Within HSE06@PBE, Sn2SiGeO8 (Immm, No. 71) (-2.25% (001) biaxial strain) is found to have a theoretical bandgap energy of 3.95 eV.
Experimentally, Ba0.5Sr0.5TiO3 (alloy, Pm-3m) has an optical gap of 3.96 eV (film). Within TPSS, BaSrTi2O6 (P4/mmm, No. 123) (pressurized to 6 GPa) is found to have a theoretical bandgap energy of 2.05 eV.
Within HSE03, Sn2HfTiO6 (I4mm, No. 107) is found to have a theoretical bandgap energy of 2.17 eV.
Within GW (G0W0 from PBE), tetragonal PbTiO3 (P4mm) (-1.5% uniaxial strain along [110]) is found to have a theoretical bandgap energy of 3.79 eV.
AgPO3 (Fd-3m, No. 227) was studied in GGA-PBEsol, where its theoretical bandgap energy equals 0.47 eV.
Measurements on TiO2 (P42/mnm) find a band gap of 3.0 eV (rutile, direct). Within HSE03, rutile TiO2 (P42/mnm) is found to have a theoretical bandgap energy of 3.03 eV.
SrMgO2 (R-3m, No. 166) was studied in HSE06@PBE, where its theoretical bandgap energy equals 5.42 eV.
Within GGA-PBEsol, TaMoCo3Ni3 (Pm) is found to have a theoretical bandgap energy of 0.00 eV.
In experiments on BaSnP2O8 (C2/m), the optical gap is 3.65 eV (UV absorption edge, UV-Vis absorption). Within HSE06@PBE, BaSnP2O8 (P-3m1, No. 164) is found to have a theoretical bandgap energy of 5.35 eV.
HfZr2Si3C6 (P31m, No. 157) was studied in AM05, where its theoretical bandgap energy equals 0.89 eV.
FeCoPdMn (Pmmm, No. 47) was studied in LDA, where its theoretical bandgap energy equals 0.00 eV.
Li2H2OSe (Pm, No. 6) (in the unit cell of Li2H2OS) was studied in PBE+D3(BJ), where its theoretical bandgap energy equals 1.91 eV.
Within MS2, InAlPAs (Pm, No. 6) (in the unit cell of InAlPSb) is found to have a theoretical bandgap energy of 0.98 eV.
Within GGA-PBE, Ti3MoRuCo (P4mm, No. 99) (-0.5% (001) biaxial strain) is found to have a theoretical bandgap energy of 0.00 eV.
Within PBE+D3, In2PSb (P-4m2, No. 115) (P-4m2 configuration, 50% heteroatomic pairs) is found to have a theoretical bandgap energy of 0.00 eV.
Within GGA-PBEsol, a free-standing 2D crystal of MoS2 (in the unit cell of MoSe2) is found to have a theoretical bandgap energy of 0.95 eV.
Within PBE0, Hg2TeS (P-4m2, No. 115) (in the unit cell of Cd2TeS) is found to have a theoretical bandgap energy of 0.57 eV.
cubic CaZrO3 (pressurized to 4.5 GPa) was studied in GGA-PBEsol, where its theoretical bandgap energy equals 3.35 eV.
SnHfSiO6 (P2, No. 3) was studied in HSE06@PBE, where its theoretical bandgap energy equals 5.12 eV.
A free-standing 2D crystal of SnSSe (both in-plane lattice constants changed by +1.2%) was studied in HSE06, where its theoretical bandgap energy equals 1.79 eV.
Ca2OsH6 (Fm-3m) (+2% biaxial strain in the (110) plane) was studied in GW (G0W0 from PBE), where its theoretical bandgap energy equals 4.16 eV.
Within RPBE, Al3In (I4/mmm, No. 139) is found to have a theoretical bandgap energy of 0.00 eV.
Within revPBE, MgCdHf2O6 (R3) is found to have a theoretical bandgap energy of 3.84 eV.
Within r2SCAN+rVV10, SnC (P63mc) (started as P63mc) is found to have a theoretical bandgap energy of 1.06 eV.